Relaxed structures from a DFT study of these cases:
- bis(ethylcyclopentadienyl)ruthenium adsorbed on a full inhibitor layer of 1,3-diisopropylimidazol-2-ylidene (bound by IiPr → C9H15N2* + ½ H2; 1.9 per nm²) on bare Ru(0001)
- the reaction Ru(EtCp)2 → C14H17Ru* + H* (by C-H scission; Ru(EtCp)2 = bis(ethylcyclopentadienyl)ruthenium) at a full inhibitor layer of 1,3-diisopropylimidazol-2-ylidene (bound by IiPr → C9H15N2* + ½ H2; 1.9 per nm²) on bare Ru(0001)
- the reaction [C9H15N2]* + Ru(EtCp)2 → EtCp* + [C9H15N2]Ru(EtCp)* (Ru(EtCp)2 = bis(ethylcyclopentadienyl)ruthenium) at a full inhibitor layer of 1,3-diisopropylimidazol-2-ylidene (bound by IiPr → C9H15N2* + ½ H2; 1.9 per nm²) on bare Ru(0001)
- bis(ethylcyclopentadienyl)ruthenium adsorbed on a full inhibitor layer of 1,3-diisopropylimidazol-2-ylidene (bound by IiPr → C9H15N2* + ½ H2; 1.9 per nm²), less one molecule per cell, on bare Ru(0001)
- the reaction Ru(EtCp)2 → C14H17Ru* + H* (by C-H scission; Ru(EtCp)2 = bis(ethylcyclopentadienyl)ruthenium) at a full inhibitor layer of 1,3-diisopropylimidazol-2-ylidene (bound by IiPr → C9H15N2* + ½ H2; 1.9 per nm²), less one molecule per cell, on bare Ru(0001)

They can include metastable forms and reference structures, such as a clean host or a free molecule. Learned potentials proposed many of the starting structures, and made any amorphous part.

A slab (C41H63N6Ru101), relaxed in r2SCAN+rVV10 with the first 50 atoms held:
211
Lattice="13.485 0 0 -6.7425 11.6784 0 0 0 30" pbc="T T F"
Ru 0 1.557 6
Ru 2.697 1.557 6
Ru 5.394 1.557 6
Ru 8.091 1.557 6
Ru 10.788 1.557 6
Ru -1.349 3.893 6
Ru 1.348 3.893 6
Ru 4.045 3.893 6
Ru 6.742 3.893 6
Ru 9.439 3.893 6
Ru -2.697 6.229 6
Ru 0 6.229 6
Ru 2.697 6.229 6
Ru 5.394 6.229 6
Ru 8.091 6.229 6
Ru -4.046 8.564 6
Ru -1.349 8.564 6
Ru 1.348 8.564 6
Ru 4.045 8.564 6
Ru 6.742 8.564 6
Ru -5.394 10.9 6
Ru -2.697 10.9 6
Ru 0 10.9 6
Ru 2.697 10.9 6
Ru 5.394 10.9 6
Ru 1.348 0.779 8.126
Ru 4.045 0.779 8.126
Ru 6.742 0.779 8.126
Ru 9.439 0.779 8.126
Ru 12.136 0.779 8.126
Ru 0 3.114 8.126
Ru 2.697 3.114 8.126
Ru 5.394 3.114 8.126
Ru 8.091 3.114 8.126
Ru 10.788 3.114 8.126
Ru -1.349 5.45 8.126
Ru 1.348 5.45 8.126
Ru 4.045 5.45 8.126
Ru 6.742 5.45 8.126
Ru 9.439 5.45 8.126
Ru -2.697 7.786 8.126
Ru 0 7.786 8.126
Ru 2.697 7.786 8.126
Ru 5.394 7.786 8.126
Ru 8.091 7.786 8.126
Ru -4.046 10.121 8.126
Ru -1.349 10.121 8.126
Ru 1.348 10.121 8.126
Ru 4.045 10.121 8.126
Ru 6.742 10.121 8.126
Ru 8.069 1.568 10.2
Ru 10.816 1.571 10.213
Ru 6.73 3.883 10.241
Ru 2.702 6.23 10.243
Ru 8.09 6.216 10.234
Ru 1.337 8.544 10.221
Ru -4.041 8.572 10.236
Ru -1.356 8.575 10.249
Ru 4.044 8.564 10.219
Ru 6.73 8.567 10.25
Ru -5.403 10.902 10.248
Ru 2.694 10.878 10.216
Ru 5.394 10.894 10.238
Ru 5.428 1.54 10.285
Ru 0.01 1.564 10.267
Ru 2.708 1.562 10.28
Ru -1.359 3.884 10.255
Ru 1.35 3.889 10.256
Ru 4.033 3.898 10.27
Ru 9.444 3.893 10.251
Ru -2.691 6.234 10.254
Ru 0 6.228 10.251
Ru 5.387 6.224 10.253
Ru -2.702 10.913 10.264
Ru 0.003 10.927 10.274
Ru 9.467 0.756 12.204
Ru 4.061 0.83 12.311
Ru 12.14 0.798 12.266
Ru 0.004 3.11 12.293
Ru 2.693 3.102 12.308
Ru 5.372 3.134 12.306
Ru 8.057 3.161 12.332
Ru -1.358 5.434 12.289
Ru 9.428 5.449 12.272
Ru 6.737 5.469 12.27
Ru 8.058 7.736 12.252
Ru -2.76 7.771 12.336
Ru -0.042 7.799 12.336
Ru 2.665 7.82 12.328
Ru 5.414 7.808 12.273
Ru -1.359 10.14 12.303
Ru 1.412 10.055 12.266
Ru 4.053 10.137 12.34
Ru 1.358 0.829 12.376
Ru 1.313 5.429 12.372
Ru 4.11 5.435 12.381
Ru -4.031 10.102 12.356
Ru 6.72 10.093 12.365
Ru 10.812 3.097 12.509
Ru 6.759 0.74 12.804
H 0.672 11.002 13.511
C 2.587 6.527 13.891
C -5.566 10.559 13.919
C 8.271 1.657 13.966
N 9.549 1.002 14.26
H -1.551 10.715 14.306
C 10.561 2.032 14.384
N 8.455 3.037 14.4
C 9.891 3.304 14.423
C -3.367 7.592 14.388
H 7.968 8.007 14.422
C 5.668 0.034 14.515
H -1.387 5.635 14.498
N 1.451 5.873 14.52
H 4.734 7.803 14.526
C 0.124 7.974 14.477
N -4.49 9.799 14.515
C 3.91 10.415 14.465
N 1.256 0.191 14.565
H 5.755 3.885 14.637
N 3.763 5.979 14.561
H 12.712 0.426 14.703
H 4.815 0.702 14.693
H -3.522 6.542 14.683
H 0.961 8.656 14.669
H 3.562 9.441 14.806
H 6.474 6.113 14.923
H -2.49 7.932 14.95
C -4.57 8.36 14.891
H -0.764 8.443 14.909
H 4.902 10.552 14.89
H 1.926 10.96 14.857
H 11.398 1.794 15.016
H 0.202 2.644 14.977
C 2.904 11.404 15.024
H 10.195 4.117 15.073
C 0.384 6.679 15.213
C 2.437 0.193 15.349
H 6.062 2.28 15.309
C 1.979 4.847 15.341
C 4.563 7.021 15.286
C 0.063 0.547 15.4
H 7.884 4.714 15.41
C 3.307 4.915 15.377
C -0.842 5.818 15.441
C -3.772 10.652 15.36
C 6.235 3.341 15.461
C 7.71 3.639 15.536
H 2.774 1.085 15.847
H 1.33 4.151 15.833
C 5.893 6.509 15.762
H 0.329 10.622 15.756
C -0.303 11.508 15.845
C 0.152 1.986 15.853
H 3.994 4.277 15.9
H -0.605 4.847 15.876
H -2.902 10.293 15.873
H 7.105 0.677 15.997
H -1.527 6.337 16.112
H 2.79 7.972 16.121
H 0.814 6.896 16.208
H 6.439 7.348 16.188
H 6.53 10.24 16.212
H 5.777 3.636 16.407
C 3.766 7.605 16.445
C -4.709 8.201 16.409
H 1.029 2.148 16.484
H -0.724 2.248 16.452
H 5.789 5.752 16.542
C 3.069 11.669 16.515
H 8.606 7.148 16.636
C 6.654 11.263 16.572
H 10.674 0.627 16.724
H 7.958 8.788 16.83
H 8.928 0.464 16.942
C 8.259 3.206 16.897
H 9.349 3.183 16.926
H 4.318 8.443 16.874
H -3.783 8.501 16.904
H 3.222 10.715 17.024
C -1.175 11.334 17.049
H 7.878 2.224 17.183
H 3.615 6.857 17.227
H -5.958 11.304 17.227
H 5.774 11.52 17.158
H 4.79 1.718 17.428
H -1.074 9.131 17.431
C 4.777 0.668 17.683
H 7.916 3.919 17.651
C -1.496 10.092 17.694
H 1.234 8.835 18.264
C 3.957 0.057 18.682
C -2.495 10.336 18.689
H 2.818 9.036 19.013
H 2.23 11.408 19.011
H 1.995 7.485 19.122
C 1.841 8.565 19.132
Ru -0.701 11.43 19.212
H 3.248 0.561 19.322
H -2.949 9.597 19.332
H 7.799 2.053 19.705
C 1.427 11.522 19.721
C 7.547 1.075 20.088
C 1.166 9.007 20.424
C 0.807 10.46 20.456
H 0.258 8.421 20.592
C 6.544 0.788 21.062
H 1.829 8.789 21.271
C -0.197 11.056 21.287
H 5.895 1.507 21.538
H -0.847 10.52 21.963

A slab (C41H63N6Ru101), relaxed in r2SCAN+rVV10 with the first 50 atoms held:
211
Lattice="13.485 0 0 -6.7425 11.6784 0 0 0 30" pbc="T T F"
Ru 0 1.557 6
Ru 2.697 1.557 6
Ru 5.394 1.557 6
Ru 8.091 1.557 6
Ru 10.788 1.557 6
Ru -1.349 3.893 6
Ru 1.348 3.893 6
Ru 4.045 3.893 6
Ru 6.742 3.893 6
Ru 9.439 3.893 6
Ru -2.697 6.229 6
Ru 0 6.229 6
Ru 2.697 6.229 6
Ru 5.394 6.229 6
Ru 8.091 6.229 6
Ru -4.046 8.564 6
Ru -1.349 8.564 6
Ru 1.348 8.564 6
Ru 4.045 8.564 6
Ru 6.742 8.564 6
Ru -5.394 10.9 6
Ru -2.697 10.9 6
Ru 0 10.9 6
Ru 2.697 10.9 6
Ru 5.394 10.9 6
Ru 1.348 0.779 8.126
Ru 4.045 0.779 8.126
Ru 6.742 0.779 8.126
Ru 9.439 0.779 8.126
Ru 12.136 0.779 8.126
Ru 0 3.114 8.126
Ru 2.697 3.114 8.126
Ru 5.394 3.114 8.126
Ru 8.091 3.114 8.126
Ru 10.788 3.114 8.126
Ru -1.349 5.45 8.126
Ru 1.348 5.45 8.126
Ru 4.045 5.45 8.126
Ru 6.742 5.45 8.126
Ru 9.439 5.45 8.126
Ru -2.697 7.786 8.126
Ru 0 7.786 8.126
Ru 2.697 7.786 8.126
Ru 5.394 7.786 8.126
Ru 8.091 7.786 8.126
Ru -4.046 10.121 8.126
Ru -1.349 10.121 8.126
Ru 1.348 10.121 8.126
Ru 4.045 10.121 8.126
Ru 6.742 10.121 8.126
Ru 8.071 1.566 10.202
Ru 10.817 1.572 10.215
Ru 6.734 3.882 10.241
Ru -2.688 6.22 10.246
Ru 0.002 6.224 10.249
Ru 2.704 6.229 10.246
Ru 8.086 6.226 10.237
Ru 1.341 8.541 10.221
Ru -4.059 8.578 10.236
Ru 4.045 8.562 10.224
Ru 6.731 8.567 10.229
Ru 2.695 10.879 10.216
Ru 5.397 10.891 10.237
Ru 5.43 1.54 10.284
Ru 0.013 1.564 10.265
Ru 2.711 1.563 10.278
Ru -1.357 3.883 10.255
Ru 1.351 3.892 10.259
Ru 4.034 3.9 10.271
Ru 9.448 3.885 10.251
Ru 5.388 6.226 10.255
Ru -1.35 8.578 10.261
Ru -5.398 10.895 10.251
Ru -2.705 10.912 10.269
Ru 0 10.924 10.27
Ru 9.471 0.753 12.207
Ru 4.062 0.831 12.312
Ru 12.148 0.789 12.265
Ru 0.003 3.106 12.292
Ru 2.693 3.106 12.308
Ru 5.374 3.138 12.307
Ru 8.058 3.155 12.329
Ru -1.35 5.423 12.288
Ru 9.423 5.437 12.265
Ru 6.719 5.463 12.269
Ru 8.121 7.706 12.301
Ru -2.723 7.788 12.28
Ru -0.042 7.799 12.327
Ru 2.663 7.821 12.336
Ru 5.438 7.807 12.275
Ru -1.352 10.147 12.306
Ru 1.417 10.054 12.264
Ru 4.06 10.134 12.343
Ru 1.365 0.836 12.371
Ru 1.311 5.434 12.385
Ru 4.11 5.44 12.386
Ru -4.025 10.104 12.383
Ru 6.728 10.09 12.364
Ru 10.814 3.094 12.523
Ru 6.76 0.739 12.796
H 0.695 11.011 13.505
C 2.529 6.544 13.91
C -5.55 10.594 13.899
C 8.269 1.647 13.965
C -4.183 7.388 14.103
H -3.067 7.606 14.209
N 9.551 1 14.266
H -1.568 10.682 14.292
C 10.554 2.038 14.395
N 8.44 3.03 14.4
C 9.875 3.305 14.431
C 5.659 0.002 14.493
H -1.476 5.64 14.467
N 1.384 5.895 14.539
C -0.007 7.968 14.47
C 3.936 10.422 14.466
N 1.265 0.226 14.551
H 5.718 3.856 14.644
N 3.703 5.98 14.579
H 9.213 6.384 14.556
H 4.701 7.792 14.581
N -4.536 9.798 14.567
H 12.719 0.427 14.699
H 4.807 0.666 14.689
H 0.767 8.708 14.699
H -0.956 8.364 14.85
H 3.597 9.447 14.811
H 7.559 8.328 14.943
H 4.928 10.567 14.887
H 1.951 10.944 14.855
H 11.393 1.803 15.027
H 0.148 2.656 14.996
H 6.42 6.117 15.007
C -4.839 8.408 15.032
C 2.921 11.401 15.028
H 10.172 4.119 15.083
C 0.289 6.686 15.21
H 6.044 2.24 15.28
C 4.497 7.012 15.333
C 2.44 0.212 15.35
C 0.069 0.552 15.395
H 7.838 4.69 15.43
C 1.905 4.867 15.359
C 3.235 4.914 15.388
C -0.944 5.827 15.419
C -3.812 10.654 15.409
C 6.205 3.299 15.455
C 7.679 3.611 15.538
H 0.379 10.61 15.663
H 2.802 1.107 15.828
H 1.247 4.177 15.85
C 5.809 6.472 15.843
C -0.284 11.464 15.801
C 0.137 1.986 15.865
H 3.915 4.261 15.902
H -0.732 4.858 15.872
H -2.957 10.294 15.948
H 7.093 0.653 15.971
H -1.639 6.366 16.068
H 2.719 7.998 16.117
H 0.7 6.911 16.211
H 6.646 10.221 16.2
H 6.341 7.28 16.346
H 5.74 3.567 16.406
H -0.728 2.221 16.492
H 1.028 2.16 16.472
C 3.673 7.601 16.473
C -4.436 8.191 16.487
C 3.085 11.659 16.523
H 5.666 5.672 16.571
H -3.35 8.193 16.604
C 6.676 11.253 16.558
H 10.611 0.713 16.73
H 8.684 7.209 16.797
C 8.23 3.164 16.893
H 9.319 3.183 16.932
H 4.231 8.421 16.932
H 8.903 0.327 16.982
H 3.369 10.723 17.006
C -1.103 11.193 17.021
H 7.886 2.159 17.14
H 5.748 11.446 17.096
H 3.475 6.847 17.239
H -4.856 8.945 17.157
H -0.946 8.973 17.196
H -5.978 11.359 17.258
H 4.88 1.527 17.638
C -1.367 9.895 17.575
H 7.849 3.837 17.666
C 4.887 0.458 17.794
C -2.293 10.035 18.656
H 0.335 7.855 18.8
C -2.595 11.427 18.792
H 2.296 10.221 18.885
H 8.614 1.192 19.129
Ru -0.476 11.099 19.14
H 2.054 7.87 19.185
H -2.694 9.236 19.262
H 3.487 0.185 19.527
C 1.062 7.666 19.592
C 1.621 10.69 19.583
C 8.132 0.417 19.703
H 1.023 6.606 19.85
C 0.796 10.007 20.534
C 7.159 0.615 20.729
C 0.768 8.535 20.808
H 6.765 1.565 21.057
H -0.21 8.276 21.225
C 0.053 11.009 21.24
H 1.501 8.316 21.595
H -0.669 10.817 22.021

A slab (C27H45N6Ru100), relaxed in r2SCAN+rVV10 with the first 50 atoms held:
178
Lattice="13.485 0 0 -6.7425 11.6784 0 0 0 25" pbc="T T F"
Ru 0 1.557 6
Ru 2.697 1.557 6
Ru 5.394 1.557 6
Ru 8.091 1.557 6
Ru 10.788 1.557 6
Ru -1.349 3.893 6
Ru 1.348 3.893 6
Ru 4.045 3.893 6
Ru 6.742 3.893 6
Ru 9.439 3.893 6
Ru -2.697 6.229 6
Ru 0 6.229 6
Ru 2.697 6.229 6
Ru 5.394 6.229 6
Ru 8.091 6.229 6
Ru -4.046 8.564 6
Ru -1.349 8.564 6
Ru 1.348 8.564 6
Ru 4.045 8.564 6
Ru 6.742 8.564 6
Ru -5.394 10.9 6
Ru -2.697 10.9 6
Ru 0 10.9 6
Ru 2.697 10.9 6
Ru 5.394 10.9 6
Ru 1.348 0.779 8.126
Ru 4.045 0.779 8.126
Ru 6.742 0.779 8.126
Ru 9.439 0.779 8.126
Ru 12.136 0.779 8.126
Ru 0 3.114 8.126
Ru 2.697 3.114 8.126
Ru 5.394 3.114 8.126
Ru 8.091 3.114 8.126
Ru 10.788 3.114 8.126
Ru -1.349 5.45 8.126
Ru 1.348 5.45 8.126
Ru 4.045 5.45 8.126
Ru 6.742 5.45 8.126
Ru 9.439 5.45 8.126
Ru -2.697 7.786 8.126
Ru 0 7.786 8.126
Ru 2.697 7.786 8.126
Ru 5.394 7.786 8.126
Ru 8.091 7.786 8.126
Ru -4.046 10.121 8.126
Ru -1.349 10.121 8.126
Ru 1.348 10.121 8.126
Ru 4.045 10.121 8.126
Ru 6.742 10.121 8.126
Ru 8.067 1.57 10.212
Ru 10.815 1.566 10.223
Ru 6.73 3.895 10.237
Ru 9.455 3.889 10.245
Ru -2.684 6.216 10.245
Ru 8.09 6.229 10.242
Ru -4.061 8.573 10.238
Ru -1.35 8.574 10.241
Ru 1.34 8.55 10.242
Ru 4.049 8.563 10.229
Ru 6.736 8.569 10.239
Ru -5.402 10.894 10.246
Ru 2.703 10.878 10.229
Ru 5.404 10.888 10.245
Ru 5.399 1.545 10.274
Ru 0.008 1.566 10.262
Ru 2.709 1.567 10.261
Ru -1.365 3.878 10.265
Ru 1.35 3.891 10.261
Ru 4.032 3.9 10.27
Ru 0.002 6.223 10.254
Ru 2.702 6.236 10.252
Ru 5.391 6.229 10.255
Ru -2.686 10.907 10.26
Ru -0.012 10.911 10.259
Ru 9.462 0.736 12.208
Ru 1.36 0.838 12.345
Ru 4.095 0.8 12.32
Ru 12.155 0.789 12.275
Ru -0.007 3.102 12.295
Ru 2.695 3.104 12.306
Ru 5.369 3.131 12.296
Ru 8.06 3.174 12.293
Ru -1.358 5.415 12.298
Ru 9.441 5.427 12.266
Ru 6.729 5.462 12.272
Ru 8.136 7.712 12.33
Ru -2.715 7.787 12.278
Ru -0.04 7.814 12.331
Ru 2.678 7.812 12.339
Ru 5.446 7.809 12.28
Ru -3.99 10.109 12.343
Ru 1.348 10.092 12.265
Ru 4.056 10.116 12.344
Ru -1.314 10.157 12.293
Ru 1.313 5.43 12.386
Ru 4.106 5.445 12.38
Ru 6.746 10.09 12.397
Ru 6.752 0.765 12.462
Ru 10.783 3.04 12.57
C 8.142 1.468 13.928
C 2.555 6.552 13.92
C -5.462 10.663 13.879
C -4.174 7.492 14.141
H -3.028 7.566 14.171
N 9.401 0.835 14.268
C 10.422 1.855 14.432
N 8.316 2.856 14.361
C 9.753 3.13 14.444
N 1.326 0.31 14.499
H -1.461 5.675 14.456
N 1.408 5.911 14.545
C 0.026 7.998 14.472
N -4.354 9.94 14.498
C 3.848 10.343 14.47
H 5.556 3.465 14.611
N 3.726 5.953 14.563
H 9.144 6.516 14.627
H 4.793 7.727 14.558
H 1.749 10.735 14.627
H 12.784 0.448 14.67
H 0.802 8.733 14.711
H 6.439 5.952 14.825
H 3.653 9.341 14.844
H -0.917 8.405 14.857
H 4.787 10.666 14.924
H 0.17 2.707 14.956
C 2.698 11.195 14.95
H 11.238 1.599 15.09
H 10.026 3.939 15.112
C -4.619 8.59 15.097
C 2.581 0.41 15.166
C 0.312 6.709 15.209
H 7.777 8.545 15.191
C -3.564 10.891 15.186
H 5.992 1.886 15.295
C 4.596 6.934 15.299
C 0.138 0.603 15.359
C 6.081 2.964 15.439
H 7.627 4.459 15.424
C 1.917 4.881 15.368
C 3.247 4.901 15.381
C -0.925 5.854 15.408
H 2.951 1.361 15.514
C 7.532 3.374 15.516
H -2.588 10.627 15.561
C 5.906 6.315 15.711
C 0.159 2.037 15.824
H 1.25 4.217 15.88
H 3.922 4.246 15.9
H -0.72 4.88 15.852
H -1.62 6.389 16.059
H 0.717 6.931 16.212
H 6.525 7.075 16.194
H 2.874 7.901 16.206
H 6.732 10.272 16.155
H -0.728 2.252 16.426
H 5.591 3.234 16.378
H 5.766 5.499 16.424
H -2.899 8.473 16.427
H 1.032 2.23 16.452
C 3.856 7.522 16.495
C -3.991 8.46 16.48
C 2.65 11.348 16.469
C 6.776 11.301 16.519
H 8.432 0.063 16.802
H 10.187 0.329 16.83
C 8.105 2.94 16.865
H 9.191 3.019 16.915
H -4.29 7.498 16.902
H 4.435 8.353 16.904
H 2.793 10.368 16.927
H 7.823 1.913 17.092
H 5.862 11.496 17.083
H -4.319 9.25 17.159
H -5.859 11.404 17.198
H 3.723 6.774 17.28
H 7.684 3.58 17.644

A slab (C32H48N4Ru101), relaxed in r2SCAN+rVV10 with the first 50 atoms held:
185
Lattice="13.485 0 0 -6.7425 11.6784 0 0 0 27.5" pbc="T T F"
Ru 0 1.557 6
Ru 2.697 1.557 6
Ru 5.394 1.557 6
Ru 8.091 1.557 6
Ru 10.788 1.557 6
Ru -1.349 3.893 6
Ru 1.348 3.893 6
Ru 4.045 3.893 6
Ru 6.742 3.893 6
Ru 9.439 3.893 6
Ru -2.697 6.229 6
Ru 0 6.229 6
Ru 2.697 6.229 6
Ru 5.394 6.229 6
Ru 8.091 6.229 6
Ru -4.046 8.564 6
Ru -1.349 8.564 6
Ru 1.348 8.564 6
Ru 4.045 8.564 6
Ru 6.742 8.564 6
Ru -5.394 10.9 6
Ru -2.697 10.9 6
Ru 0 10.9 6
Ru 2.697 10.9 6
Ru 5.394 10.9 6
Ru 1.348 0.779 8.126
Ru 4.045 0.779 8.126
Ru 6.742 0.779 8.126
Ru 9.439 0.779 8.126
Ru 12.136 0.779 8.126
Ru 0 3.114 8.126
Ru 2.697 3.114 8.126
Ru 5.394 3.114 8.126
Ru 8.091 3.114 8.126
Ru 10.788 3.114 8.126
Ru -1.349 5.45 8.126
Ru 1.348 5.45 8.126
Ru 4.045 5.45 8.126
Ru 6.742 5.45 8.126
Ru 9.439 5.45 8.126
Ru -2.697 7.786 8.126
Ru 0 7.786 8.126
Ru 2.697 7.786 8.126
Ru 5.394 7.786 8.126
Ru 8.091 7.786 8.126
Ru -4.046 10.121 8.126
Ru -1.349 10.121 8.126
Ru 1.348 10.121 8.126
Ru 4.045 10.121 8.126
Ru 6.742 10.121 8.126
Ru 0.012 1.559 10.248
Ru 10.793 1.569 10.225
Ru 0.008 6.23 10.25
Ru 2.7 6.237 10.249
Ru 8.082 6.22 10.236
Ru -4.066 8.574 10.247
Ru -1.355 8.566 10.242
Ru 4.039 8.565 10.234
Ru 6.735 8.564 10.234
Ru -5.404 10.898 10.243
Ru 2.702 10.892 10.222
Ru 5.395 10.887 10.227
Ru 2.7 1.568 10.255
Ru 5.404 1.561 10.278
Ru 8.089 1.558 10.257
Ru -1.349 3.892 10.252
Ru 1.357 3.893 10.251
Ru 4.041 3.9 10.275
Ru 6.752 3.882 10.253
Ru 9.426 3.869 10.268
Ru -2.693 6.221 10.25
Ru 5.393 6.217 10.26
Ru 1.342 8.56 10.254
Ru -2.693 10.901 10.256
Ru -0.006 10.906 10.266
Ru 9.534 0.73 12.27
Ru 1.343 0.834 12.349
Ru 4.094 0.8 12.309
Ru 12.112 0.784 12.265
Ru -0.018 3.104 12.278
Ru 2.715 3.096 12.306
Ru 5.366 3.125 12.314
Ru 10.834 3.092 12.298
Ru -1.357 5.416 12.285
Ru 6.726 5.447 12.289
Ru 9.441 5.417 12.267
Ru 8.125 7.716 12.321
Ru -2.74 7.791 12.29
Ru -0.047 7.815 12.328
Ru 5.44 7.793 12.284
Ru -4.01 10.122 12.346
Ru -1.336 10.15 12.293
Ru 1.366 10.145 12.298
Ru 4.065 10.111 12.273
Ru 6.688 0.74 12.368
Ru 1.313 5.425 12.382
Ru 4.093 5.447 12.388
Ru 2.677 7.833 12.356
Ru 6.698 10.086 12.386
Ru 8.099 3.071 12.524
C 2.527 6.578 13.926
C -5.569 10.705 13.869
H 7.771 4.112 13.959
C -4.252 7.548 14.158
H -3.109 7.614 14.201
Ru 8.529 1.237 14.424
H 4.862 7.778 14.431
N 1.15 0.349 14.488
H 12.58 0.546 14.506
H -1.283 5.295 14.475
N 1.403 5.89 14.544
C -0.117 7.887 14.461
N -4.465 10.011 14.513
N 3.711 6.046 14.579
H 9.053 6.579 14.645
H 1.891 9.856 14.582
C 8.26 3.351 14.793
H 10.396 4.09 14.794
H -1.11 8.186 14.811
H 0.554 8.69 14.755
H 0.171 2.765 14.857
H 4.141 11.191 14.884
H 6.395 5.874 14.959
H 5.32 3.472 15.072
C -4.722 8.648 15.097
C 2.349 0.469 15.24
C 0.267 6.635 15.207
C 4.609 7.059 15.235
H 7.673 8.591 15.172
C 1.981 10.769 15.162
C -0.101 0.676 15.25
H 5.928 1.893 15.346
H -0.789 10.453 15.287
C -3.759 10.972 15.272
C 9.475 3.982 15.352
C 1.954 4.907 15.4
C 3.278 5.017 15.441
C -0.906 5.704 15.431
C 3.207 11.463 15.352
H 2.654 1.423 15.638
C -0.093 2.115 15.701
H -2.811 10.729 15.716
C 5.891 2.883 15.812
C 5.862 6.405 15.756
C 7.271 3.427 15.904
H 1.32 4.22 15.926
H -1.725 6.256 15.894
H 2.939 8.257 15.916
H -1.092 2.4 16.036
H 3.976 4.445 16.017
H 6.34 10.352 16.002
C 0.974 11.398 15.966
H -0.673 4.847 16.064
H 0.673 6.903 16.197
H 6.529 7.168 16.159
C -0.408 10.906 16.208
C 9.715 0.846 16.273
C 3.857 7.822 16.315
H 5.686 0.077 16.441
H -3.024 8.502 16.44
C 6.442 11.368 16.391
H 0.608 2.274 16.526
C -4.116 8.501 16.486
H 10.428 1.574 16.623
C 9.238 4.351 16.643
H 5.655 5.704 16.565
C 8.348 0.774 16.666
H 4.481 8.639 16.686
H 9.059 7.533 16.887
H 5.536 11.615 16.945
H 4.155 2.399 17.03
C 7.881 4.003 16.983
C 5.166 2.796 17.148
H 0.196 9.043 17.146
H -6.197 11.401 17.082
H 3.607 7.171 17.156
H -4.443 9.285 17.174
H 7.862 1.45 17.35
H 9.954 4.799 17.322
C -0.433 9.907 17.368
H -1.446 9.548 17.564
H 5.088 3.765 17.651
H 5.698 2.132 17.834
H 7.437 4.139 17.962
H -0.058 10.371 18.283
